DFT results

Task: estimate the PBE result for ordered Zr0.25Ti0.75O2 in P1 (+0.5% isotropic strain within the (001) plane).
Answer: lattice parameter a 3.901 Å, unit-cell parameter b 5.706 Å, cell length c 7.683 Å, density ρ 4.011 g/cm3, nearest-neighbor distance averaged over all atoms 1.932 Å and shortest bond length from O to its first coordination sphere 1.866 Å

Q: What does LDA give for B2NP in R3m (-1.6% isotropic strain within the (0001) plane)?
A: The lattice parameter a is 2.830 Å, the cell length c is 14.40 Å, the density ρ is 3.322 g/cm3, the nearest-neighbor distance averaged over all atoms is 1.662 Å, the shortest bond length from B to its first coordination sphere is 1.562 Å and the longest B bond length in the first coordination shell is 1.956 Å.

Task: estimate the PBEsol result for LiAu2 in Cmmm (remark: doubtful).
Answer: lattice parameter a 4.781 Å

Q: What does PBEsol give for ZrNiSi2 in Pmn2_1 (-0.75% isotropic strain within the (100) plane)?
A: The lattice parameter a is 3.873 Å, the unit-cell parameter b is 5.602 Å, the cell length c is 5.138 Å, the density ρ is 6.138 g/cm3, the nearest-neighbor distance averaged over all atoms is 2.442 Å and the shortest bond length from Zr to its first coordination sphere is 2.673 Å.